{"compound": "Hf-Ti-Ag-Cu compound HfTiAgCu", "space_group": "No. 99", "method": "hybrid DFT (HSE06)", "calculated band gap [eV]": 0.0}
{"compound": "hafnium zirconium tantalum germanide HfZrTa₂Ge₂", "space_group": "No. 107", "method": "HSE12s", "calculated band gap [eV]": 0.0}
{"compound": "cadmium mercury zinc sulfide CdHgZnS₃", "space_group": "No. 25", "method": "PBEsol0", "calculated band gap [eV]": 2.2}
{"compound": "Mg3Zn2Te5", "space_group": "I-4m2", "system": "+2.25% uniaxial strain along [001]", "method": "hybrid DFT (HSE06)", "calculated band gap [eV]": 2.6}
{"compound": "TiNbPd4", "space_group": "Cmmm", "method": "hybrid DFT (HSE06)", "calculated band gap [eV]": 0.0}
{"compound": "PtTe5", "space_group": "Cmmm", "system": "at 1.5 GPa", "method": "r2SCAN+rVV10", "calculated band gap [eV]": 0.0}
{"compound": "ZrNBr", "space_group": "R-3m", "method": "HSE06+D3(BJ)", "calculated band gap [eV]": 2.3}
{"compound": "β-Ge₃N₄", "space_group": "No. 176", "system": "(101̄0) in-plane biaxial strain of -2%", "method": "GW (G₀W₀@r2SCAN)", "calculated band gap [eV]": 4.3}
{"compound": "ordered Nb₀.₅Ta₁.₅Si", "space_group": "No. 42", "system": "using the HfTa₃Si₂ cell parameters", "method": "DFT (LDA)", "calculated band gap [eV]": 0.0}
{"compound": "hafnium nickel silicide HfNi₂Si₂", "space_group": "No. 139", "system": "uniaxially strained by -1% along [001]", "method": "revTPSS", "calculated band gap [eV]": 0.0}
{"compound": "Ta-Mo-Li compound Ta₂MoLi", "space_group": "No. 123", "system": "using the Ta₂MoZn cell parameters", "method": "hybrid DFT (HSE06)", "calculated band gap [eV]": 0.0}
{"compound": "PbCdBr2I2", "space_group": "C2/m", "system": "+1.12% shear strain between [010] and [001]", "method": "evGW0@r2SCAN", "calculated band gap [eV]": 4.2}
{"compound": "ordered Cd₀.₂Zn₀.₈Te", "space_group": "No. 156", "system": "+2% biaxial (0001) strain at constant perpendicular cell length", "method": "hybrid DFT (HSE06)", "calculated band gap [eV]": 1.8}
{"compound": "ordered Hg₀.₆Zn₀.₄S", "space_group": "No. 160", "method": "HISS+SOC", "calculated band gap [eV]": 1.4}
{"compound": "WTa2Mo6", "space_group": "P-31m", "method": "HSE12s+SOC", "calculated band gap [eV]": 0.0}
{"compound": "Cd3Zn3S2Te4", "space_group": "Cm", "system": "+1% biaxial strain in the (001) plane", "method": "LC-ωPBE", "calculated band gap [eV]": 5.9}
{"compound": "Pt-Ag-Li-Au compound Pt₄Ag₆LiAu", "space_group": "No. 139", "method": "TM", "calculated band gap [eV]": 0.0}
{"compound": "ZnSn₄SeTe₄", "space_group": "No. 107", "method": "hybrid DFT (HSE06)", "calculated band gap [eV]": 0.0}
{"compound": "MgAg2SiTe4", "space_group": "I-4", "method": "DFT (LDA)", "calculated band gap [eV]": 0.8}
{"compound": "Pr-Au-Pb compound PrAuPb", "space_group": "No. 186", "method": "HSEsol", "calculated band gap [eV]": 0.0}
{"compound": "Co-Mo-Cu compound CoMoCu", "space_group": "No. 129", "method": "TM", "remark": "doubtful: the cell isn't fully relaxed", "calculated band gap [eV]": 0.0}
{"compound": "Cd₂TiSe₂S₂", "space_group": "No. 42", "method": "HISS", "calculated band gap [eV]": 2.5}
{"compound": "Sn₅ZnS₃Se₃", "space_group": "No. 146", "method": "TASK", "calculated band gap [eV]": 0.7}
{"compound": "Ge3S2Se4", "space_group": "P3m1", "method": "HSE06+D3(BJ)", "calculated band gap [eV]": 0.4}
{"compound": "SbH", "space_group": "No. 39", "method": "HSEsol", "calculated band gap [eV]": 0.0}
{"compound": "TiSeTe", "space_group": "P-3m1", "method": "HISS", "calculated band gap [eV]": 0.0}
{"compound": "vanadium tin telluride V₄SnTe₈", "space_group": "No. 216", "method": "hybrid DFT (HSE06)", "calculated band gap [eV]": 0.0}
{"compound": "GeSi₃C₃Sn", "space_group": "No. 6", "method": "DFT (PBEsol)", "calculated band gap [eV]": 0.0}
{"compound": "Mg₂GeO₄", "space_group": "No. 164", "method": "DFT (LDA)", "calculated band gap [eV]": 3.4, "expt.": "Mg2GeO4 (spinel, Fd-3m): optical gap = 5.1 eV (film, spectroscopic ellipsometry)"}
{"compound": "gallium aluminum arsenide GaAl₂As₃", "space_group": "No. 156", "system": "(101̄0) in-plane biaxial strain of +2%", "method": "hybrid DFT (HSE06)", "calculated band gap [eV]": 1.7}
{"compound": "MgPb3Sn2Se6", "space_group": "P3m1", "system": "+5.4% shear strain between [11-20] and [1-100]", "method": "HISS", "remark": "doubtful: the cells may differ in a second way, such as a distortion that only some of them made, so their differences needn't come from the stated change", "calculated band gap [eV]": 0.3}
{"compound": "Pt3TeSSe4", "space_group": "P3m1", "system": "-1% biaxial strain in the (0001) plane", "method": "HSEsol", "calculated band gap [eV]": 0.0}